Computed values

L12 Al<sub>3</sub>Sc Σ5 (210)[001] symmetric tilt boundary with Sc replacing Al, 2.68 solute atoms per nm² by r²SCAN → min. Sc-Al interatomic distance, d<sub>min</sub> 2.84 Å, shortest Sc–Sc interatomic distance 3.07 Å, increase in normal expansion over the pure, solute-free grain boundary 0.14 Å
Sr3Al2Sn2 (Immm), r2SCAN structure, axes a < b < c by HSE → (ρ₀λ)_a, constant mean free path 30.0 ×10⁻¹⁶ Ω m², b-axis ρ₀λ figure of merit in the constant-mean-free-path approximation 36.0 ×10⁻¹⁶ Ω m², product of bulk resistivity and electron mean free path for current along c, with constant mean free path 281 ×10⁻¹⁶ Ω m², product of bulk resistivity and electron mean free path ρ<sub>0λ</sub> (constant λ, conductivity averaged over directions) 46.4 ×10⁻¹⁶ Ω m²
α-cristobalite SiO<sub>2</sub>(101) with OSiMe3 and OH coverages of 2.4 and 2.4 nm⁻², B atom (in BCl2; bonded to 2 Cl, and to C of the surface) of reacted BCl3 (split into CH3BCl2 (with CH3 from the slab, with no bond to the surface) and Cl (on Si)), coverage 0.61 per nm² by PBEsol ΔSCF on r²SCAN+rVV10 geometries (remark: not checked against measurements; one of several forms of this termination; other products may be lower; less sure, as electrons probably drifted into a level that the hole pulls down) → B 1s binding energy shift relative to B bonded to 3 Cl in gas-phase BCl<sub>3</sub> -2.62 eV
substitutional N on the O site in amorphous In-Ga-O (In:Ga = 1:2), at an O site originally bonded to Ga at 1.89 Å, Ga at 2.10 Å, In at 2.21 Å, In at 2.24 Å by HSE06 (relaxed in HSE06) (remark: a learned potential made the glass; not checked against measurements, and a related check on crystals missed; one site in one model) → effective correlation energy U -0.55 eV